| formula | space group | case | theory | result |
|---|---|---|---|---|
| Ni2GeSi | Pmc21 | +4.5% shear strain between [010] and [001] | LAK | theoretical VBM–CBM gap 0.00 eV |
| Gd2SiWO8 | #82 | at 4 gigapascals | GGA-PBEsol | largest on-site spin moment 6.786 μ_B |
| SnGeO4 | Cmmm | - | rSCAN | volume 10.6 Å3/atom |
| CsScCl4 | #166 | - | SevenNet-l3i5 (machine-learned potential) | single-crystal elastic constant C11 29.74 GPa; single-crystal elastic constant C12 33.08 GPa; single-crystal elastic constant C13 13.34 GPa; single-crystal elastic constant C33 28.47 GPa; single-crystal elastic constant C44 13.01 GPa |
| Li2Ag4ZnPb | #166 | -3.6% biaxial strain parallel to (0001) | GGA-PBE | D(E) averaged from about 0.2 eV below to about 0.2 eV above EF 0.291 states/eV per atom; E_strain 16.83 meV/atom; average in-plane stress (tensile positive) -3.711 GPa |
| MnGe3S2Se2 | #44 | -1.5% biaxial strain parallel to (001) | MACE-MPA-0 (machine-learned potential) | E_strain 4.837 meV/atom; average in-plane stress (tensile positive) -2.551 GPa |
| L12 PtNi3 | #221 | - | GGA-PBE | Debye temperature from elastic constants 387.9 K |
| TaMnSi | #189 | - | GGA-PBEsol | volume 13.3 Å3/atom |
| TaMoCo6 | #187 | - | DFT-LDA | theoretical VBM–CBM gap 0.00 eV |
| TiSiTaC3 | #20 | - | PET-OMAD-S (machine-learned potential) | volume 12.4 Å3/atom |
| TaCr4C5 | #166 | antiferromagnetic order between adjacent (11-20) planes | GGA-PBE | net magnetization 0.00 Bohr magnetons per atom |
| GaAl2Sb3 | #119 | - | r2SCAN meta-GGA | mh* (harmonic average over directions) 0.157 mₑ |
| bismuth telluride chloride | #186 | -1% biaxial strain parallel to (0001) | revPBE+D3(BJ) | min. optical phonon freq. at Γ (imag. as negative) 24.81 cm-1 |
| LiAlNi4Se8 | #216 | - | GGA-PBEsol | D_calc 5.761 g/cc; average nearest-neighbor distance ⟨dNN⟩ 2.386 Å; length of lattice vector a 10.13 Å; avg. NN distance at the Ni site (6 neighbors) 2.402 Å |
| K2MgFeF6 | #65 | - | PBE+U | largest on-site spin moment 3.790 μ_B |
| InAl3O6 | Cm | - | HSE06@PBE | theoretical VBM–CBM gap 5.07 eV |
| TaNbO5 | #10 | +1.5% biaxial strain in (001), no Poisson relaxation | PET-MAD-S 1.6 (machine-learned potential) | E_strain 9.474 meV/atom; average in-plane stress (tensile positive) 7.124 GPa |
| SnCO4 | #9 | +2% biaxial strain parallel to (001) | HSE06@PBE | theoretical VBM–CBM gap 4.07 eV |
| ordered AlSe0.5S0.5 | #160 | - | DFT-LDA | volume 22.4 Å3/atom |
| cubic lithium sulphide | - | - | r2SCAN meta-GGA | highest Γ-point phonon frequency of the simulation cell 511.7 cm-1 |
| CoPtCu2 | #10 | in the unit cell of CoPtNi2 | GGA-PBE | D(E) averaged from about 0.2 eV below to about 0.2 eV above EF 0.960 states/eV per atom; mean Fermi velocity ⟨vF⟩ 2.886 10⁵ m/s; electron spin polarization in an energy window around EF -56.49 %; largest on-site spin moment 1.583 μ_B; direction-averaged ωp 5.614 eV; product of resistivity and electron mean free path, averaged over directions 8.077 10⁻¹⁶ Ω m² |
| cesium manganese iodide | #194 | - | GGA-PBEsol | theoretical VBM–CBM gap 1.59 eV |
| ruthenium oxide | #136 | -0.5% [001] uniaxial strain | PW91 | D(E) averaged from about 0.2 eV below to about 0.2 eV above EF 0.595 states/eV per atom; E_strain 0.340 meV/atom; axial stress under uniaxial loading (tensile positive) -1.968 GPa |
| ordered Ta0.5Nb0.5P | #44 | -0.5% biaxial strain parallel to (010) | PET-OMat-S (machine-learned potential) | volume 16.0 Å3/atom |